r2SCAN+rVV10 with HSE06 band edges predicts that a Ge atom occupying a S lattice site in 2H-tungsten disulfide (P6$_3$/mmc) has a zero phonon line (hole capture at charge -2) of 1.04 eV, a relaxation energy (hole capture at charge -2) of 0.11 eV, a mean phonon energy (hole capture at charge -2) of 23 meV, a lower bound on the Huang Rhys factor (hole capture at charge -2) of 5.0, a classical barrier to nonradiative capture (hole capture at charge -2) of 1.91 eV and an emission width at 300 K (hole capture at charge -2) of 0.19 eV. r2SCAN+rVV10 with HSE06 band edges + a polaron self-interaction correction predicts that Pb on B's site in h-BN (P63/mmc) (remark: this method missed its lab check on levels) has a zero phonon line (electron capture at charge 0) of 3.24 eV, a relaxation energy (electron capture at charge 0) of 0.54 eV, a mean phonon energy (electron capture at charge 0) of 117 meV, a classical barrier to nonradiative capture (electron capture at charge 0) of 3.38 eV and an emission width at 300 K (electron capture at charge 0) of 0.60 eV. HSE06 predicts that interstitial Mo in 1T-hafnium disulfide (remark: a lower state may be missing; a less sure level; this method missed its lab check on levels) has a zero phonon line (electron capture at charge +3) of 1.01 eV, a relaxation energy (electron capture at charge +3) of 0.41 eV, a mean phonon energy (electron capture at charge +3) of 21 meV, a lower bound on the Huang Rhys factor (electron capture at charge +3) of 19.2, a classical barrier to nonradiative capture (electron capture at charge +3) of 0.22 eV and an emission peak if radiative (electron capture at charge +3) of 0.60 eV. DD-RSH-CAM gives a Re atom occupying a Ti lattice site in anatase titanium dioxide a zero phonon line (hole capture at charge +2) of 2.63 eV, a relaxation energy (hole capture at charge +2) of 1.17 eV, a mean phonon energy (hole capture at charge +2) of 85 meV, a lower bound on the Huang Rhys factor (hole capture at charge +2) of 13.8, a classical barrier to nonradiative capture (hole capture at charge +2) of 0.45 eV and an emission peak if radiative (hole capture at charge +2) of 1.45 eV. DD-RSH-CAM gives a Re atom occupying a Hf lattice site in m-hafnium oxide a zero phonon line (electron capture at charge +1) of 3.41 eV, a relaxation energy (electron capture at charge +1) of 1.83 eV, a mean phonon energy (electron capture at charge +1) of 64 meV, a lower bound on the Huang Rhys factor (electron capture at charge +1) of 28.5, a classical barrier to nonradiative capture (electron capture at charge +1) of 0.34 eV and an emission peak if radiative (electron capture at charge +1) of 1.58 eV. DD-RSH-CAM predicts that interstitial Pd in cassiterite (tin dioxide) (remark: a lower state may be missing; this method missed its lab check on levels) has a zero phonon line (hole capture at charge +2) of 2.11 eV, a relaxation energy (hole capture at charge +2) of 1.29 eV, a mean phonon energy (hole capture at charge +2) of 53 meV, a lower bound on the Huang Rhys factor (hole capture at charge +2) of 24.5, a classical barrier to nonradiative capture (hole capture at charge +2) of 0.13 eV and an emission peak if radiative (hole capture at charge +2) of 0.82 eV. r2SCAN+rVV10 with HSE06 band edges + a polaron self-interaction correction gives La on Ge's site in cristobalite-like GeSe2 (I-42d) (remark: a charge may not be stable; this method missed its lab check on levels) a zero phonon line (electron capture at charge 0) of 1.49 eV, a relaxation energy (electron capture at charge 0) of 0.62 eV, a mean phonon energy (electron capture at charge 0) of 16 meV, a lower bound on the Huang Rhys factor (electron capture at charge 0) of 39.9, a classical barrier to nonradiative capture (electron capture at charge 0) of 0.31 eV and an emission width at 300 K (electron capture at charge 0) of 0.43 eV. DD-RSH-CAM gives interstitial Cr in alpha-Si3N4 (P31c) (remark: a lower state may be missing; this method missed its lab check on levels) a zero phonon line (electron capture at charge +2) of 4.41 eV, a relaxation energy (electron capture at charge +2) of 1.12 eV, a mean phonon energy (electron capture at charge +2) of 71 meV, a lower bound on the Huang Rhys factor (electron capture at charge +2) of 15.9, a classical barrier to nonradiative capture (electron capture at charge +2) of 2.40 eV and an emission peak if radiative (electron capture at charge +2) of 3.28 eV. HSE06 gives a Na atom occupying a C lattice site in 4H-silicon carbide (2b site, CN = 4 (Si), d$_{avg}$ = 1.88 Å) a zero phonon line (hole capture at charge +1) of 1.58 eV, a relaxation energy (hole capture at charge +1) of 0.42 eV, a mean phonon energy (hole capture at charge +1) of 57 meV, a classical barrier to nonradiative capture (hole capture at charge +1) of 0.79 eV, an emission peak if radiative (hole capture at charge +1) of 1.16 eV and an emission width at 300 K (hole capture at charge +1) of 0.41 eV. r2SCAN with HSE06 band edges predicts that interstitial Ti in rhombohedral yttrium oxyfluoride (remark: a lower state may be missing; an unsure finite-size correction; a charge may not be stable) has a zero phonon line (electron capture at charge +3) of 4.41 eV, a relaxation energy (electron capture at charge +3) of 1.16 eV, a mean phonon energy (electron capture at charge +3) of 58 meV, a lower bound on the Huang Rhys factor (electron capture at charge +3) of 20.0, a classical barrier to nonradiative capture (electron capture at charge +3) of 2.26 eV and an emission width at 300 K (electron capture at charge +3) of 0.68 eV. DD-RSH-CAM gives interstitial Co in cubic SrTiO3 (Pm-3m) (remark: a lower state may be missing; this method missed its lab check on levels) a zero phonon line (electron capture at charge +3) of 2.62 eV, a relaxation energy (electron capture at charge +3) of 1.60 eV, a mean phonon energy (electron capture at charge +3) of 86 meV, a lower bound on the Huang Rhys factor (electron capture at charge +3) of 18.6, a classical barrier to nonradiative capture (electron capture at charge +3) of 0.16 eV and an emission peak if radiative (electron capture at charge +3) of 1.02 eV. HSE06 predicts that interstitial W in ordered Hf$_{0.5}$Zr$_{0.5}$O$_2$ (Cmmm) (remark: a lower state may be missing; a charge may not be stable; this method missed its lab check on levels) has a zero phonon line (electron capture at charge +5) of 2.78 eV, a relaxation energy (electron capture at charge +5) of 1.06 eV, a mean phonon energy (electron capture at charge +5) of 80 meV, a lower bound on the Huang Rhys factor (electron capture at charge +5) of 13.3, a classical barrier to nonradiative capture (electron capture at charge +5) of 0.70 eV and an emission peak if radiative (electron capture at charge +5) of 1.72 eV. r2SCAN with HSE06 band edges + a polaron self-interaction correction gives Ba on Mg's site in MgO (Fm-3m) a zero phonon line (electron capture at charge +1) of 5.29 eV, a relaxation energy (electron capture at charge +1) of 1.02 eV, a mean phonon energy (electron capture at charge +1) of 77 meV, a lower bound on the Huang Rhys factor (electron capture at charge +1) of 13.3, a classical barrier to nonradiative capture (electron capture at charge +1) of 4.43 eV and an emission width at 300 K (electron capture at charge +1) of 0.70 eV. DD-RSH-CAM gives an Ag atom occupying an In lattice site in c-indium oxide (substitutional on Wyckoff letter d (multiplicity 24), surrounded by 6 oxygen atoms averaging 2.19 Å away) a zero phonon line (electron capture at charge +1) of 2.07 eV, a relaxation energy (electron capture at charge +1) of 0.98 eV, a mean phonon energy (electron capture at charge +1) of 45 meV, a lower bound on the Huang Rhys factor (electron capture at charge +1) of 21.6, a classical barrier to nonradiative capture (electron capture at charge +1) of 0.31 eV and an emission peak if radiative (electron capture at charge +1) of 1.09 eV. r2SCAN with HSE06 band edges predicts that Ir on Si's site in alpha-quartz SiO2 (P3221) has a zero phonon line (hole capture at charge -1) of 4.47 eV, a relaxation energy (hole capture at charge -1) of 0.92 eV, a mean phonon energy (hole capture at charge -1) of 98 meV, a lower bound on the Huang Rhys factor (hole capture at charge -1) of 9.4, a classical barrier to nonradiative capture (hole capture at charge -1) of 3.44 eV and an emission width at 300 K (hole capture at charge -1) of 0.72 eV. r2SCAN with HSE06 band edges predicts that a Ru atom occupying an Y lattice site in yttrium aluminum nitride YAl$_3$N$_4$ (Cm) (atomically ordered alloy) has a zero phonon line (hole capture at charge 0) of 2.25 eV, a relaxation energy (hole capture at charge 0) of 0.58 eV, a mean phonon energy (hole capture at charge 0) of 74 meV, a lower bound on the Huang Rhys factor (hole capture at charge 0) of 7.9, a classical barrier to nonradiative capture (hole capture at charge 0) of 1.19 eV and an emission width at 300 K (hole capture at charge 0) of 0.52 eV.